stibnite S3Sb2 (Pnma), Co in an interstitial position by r2SCAN+rVV10 (remark: this charge state isn't settled) -> Q_Bader(Co), q = +3 0.70 e
GaInO4Zn (R3m), Co substituting for In by r2SCAN -> Q_Bader(Co), q = +1 1.70 e, Q_Bader(Co), q = 0 1.51 e, Q_Bader(Co), q = -1 1.38 e